At the HSE06-D3(BJ)//r2SCAN+rVV10 level, the etch step (*Ge)(*Si)(*SiH)Ge(OH) + H2O(g) → (*Ge)(*Si)Ge(OH)2 + *SiH2 (H2O breaking the Ge-Si dimer bond) on Si0.5Ge0.5(100)-(2×1), with one H on each dimer atom (at the Ge that starts bonded to O at 1.81, Si at 2.40, Si at 2.48 and Ge at 2.45 Å, whose 2.48 Å bond breaks, 1.22 nm² cell) (remark: not checked against measurements; one random arrangement of the alloy) shows an energy change on adsorption of the intact reactant (negative if bound) of -0.46 eV and a product energy minus the sum of the isolated reactant energies of -0.26 eV. According to RPBE on rescaled r2SCAN geometries, an interstitial argon atom (Ar<sub>i</sub>) in Al1 C1 Ti2 in P6<sub>3</sub>/mmc, hexagonal (most stable site, Ar next to 2 Ti and 3 Al, host Al displaced off the lattice sites, Ar taken from Ar gas) (remark: not checked against measurements) has a solution energy without ZPE correction of 6.10 eV and a solution energy with zero-point vibrational energy (ZPVE) evaluated at the r2SCAN level of 6.15 eV. According to RPBE on r2SCAN geometries, a beryllium substitutional on nickel (BeNi) in dinickel silicide in Pnma, orthorhombic (the lowest of the inequivalent sites) (remark: not checked against measurements) has a heat of solution of beryllium (references: bulk Be and bulk Ni) of 0.81 eV. At the rev-vdW-DF2 level, CH<sub>3</sub>CH<sub>2</sub>CH<sub>3</sub>* → CH<sub>3</sub>CHCH<sub>3</sub>* + H* on the Ni/Si-terminated NiSi(010) surface (lattice parameters b < a < c) (remark: this method missed its lab check) shows an activation barrier relative to the adsorbed reactant of 1.19 eV and a transition-state energy referenced to the vapour-phase reactant of 0.88 eV. According to r2SCAN+rVV10, a shorted capacitor of tetragonal (P4mm) KNbO3 (001) between TiN(001) electrodes (16 cation planes thick, ending in NbO2 below and KO above, rock-salt TiN strained to fit the film, started as one domain, polarized toward the top interface, polarity named as it started, planes counted from the interface that the polarization points away from) (remark: not checked against measurements; the electrode is strained by up to 6.0%; the film split into two opposed domains, so its polarization and field are only means) has a layer-averaged cation Bader charge (cation layer 7) of 2.81 e, a layer-averaged cation Bader charge (cation layer 8) of 0.83 e, a layer-averaged cation Bader charge (cation layer 9) of 2.80 e, a layer-averaged cation Bader charge (cation layer 10) of 0.83 e, a layer-averaged cation Bader charge (cation layer 11) of 2.81 e and a layer-averaged cation Bader charge (cation layer 12) of 0.83 e. According to LAK on r2SCAN geometries, an O atom (bonded to 1 In, 1 Ga and 2 Zn; 2.87 Å from the defect) at an O vacancy holding one H (charge -1; as H on metal; the missing O was bonded to 1 In, 1 Ga and 2 Zn; nearest metals Ga at 1.7 Å, Zn at 1.9 Å, In at 2.1 Å, Zn at 2.2 Å and Zn at 3.4 Å) in melt-quenched amorphous InGaZnO<sub>4</sub> (quench rate 270 K/ps) (remark: such values missed their lab check; a learned potential made the glass; metals trap two of the electrons, and in HSE06 such forms are almost never as stable as charge +1) has a ¹⁷O quadrupolar coupling constant C_Q of 3.08 MHz. At the optB88-vdW//rev-vdW-DF2 level, Si<sub>2</sub>H<sub>6</sub>/TaSi<sub>2</sub>(10-12) (Si-terminated, Si precoverage 11.8 nm⁻²) (1.53 nm² cell) (remark: the same calculation in rev-vdW-DF2 missed its lab check on clean surfaces) shows an adsorption energy E<sub>ads</sub> (negative = bound) of -0.56 eV. According to r2SCAN-D4//ωB97X-D3(BJ), the gas-phase oxidative addition of SiH<sub>2</sub>Cl<sub>2</sub> to the acetylacetonate complex Rh(C<sub>2</sub>H<sub>4</sub>)<sub>2</sub>(acac), yielding the chlorine-bearing product Rh(SiH<sub>2</sub>Cl)(C<sub>2</sub>H<sub>4</sub>)<sub>2</sub>(acac)Cl (acac: acetylacetonate) (remark: the same calculation in ωB97M-V missed its lab check on transition metals' reaction enthalpies) has an enthalpy change from reactants to products at 298 K of 17.7 kJ/mol. According to HISS, self-trapped holes (a peroxide at charge +2) in amorphous Ga-Zn oxide (Ga:Zn = 1:2) (Fermi level at the conduction band minimum, against the perfect film) (remark: a learned potential made the glass; not checked against measurements, and a related check on crystals missed) has a standard deviation of the site-resolved formation energy at the valence band maximum (q = +2) of 0.61 eV. At the BEEF-vdW on rescaled rev-vdW-DF2 geometries level, Ta in place of one N atom in the top plane of the TiN(100) surface (Ta relaxes off the site) (remark: the same calculation in rev-vdW-DF2 missed its lab check on pure metals) shows an E<sub>f</sub>(Ta_N) with μ_Ta from bulk Ta and μ_N = E(NH<sub>3</sub>, g) − 3/2 E(H<sub>2</sub>) of 5.53 eV and a segregation energy relative to the equivalent site 4.3 Å below the surface (negative if this site is favored) of -5.45 eV. At the r2SCAN-D4//ωB97X-D3(BJ) level, the gas-phase ligand exchange Ru(acac)2(CO)2 + Al(CH3)3 → Ru(acac)(CH3)(CO)2 + Al(acac)(CH3)2 (acac: acetylacetonate) (remark: not checked against measurements) shows an enthalpy change from reactants to products at 298 K of -140.4 kJ/mol. According to DD-PBE0 on HSE06 geometries, Ga on Al's site next to Hf on Al's site in theta-Al2O3 in C2/m (charge 0, spin 1/2, on the Al site with 4 O at a mean 1.77 Å and the Al site with 6 O at a mean 1.93 Å, about C1 symmetry, nucleus: Hf with 6 O at 2.02 to 2.25 Å, part of the defect and with the most spin) (remark: hardly checked against measurements for such a metal; this charge is never the stable one; the orbital term is left out, and may be large; the isotropic part lacks core polarization) has a ¹⁷⁷Hf Fermi contact hyperfine interaction of 215 MHz and a ¹⁷⁷Hf anisotropic hyperfine parameter b (A∥ = a + 2b) of 9.39 MHz.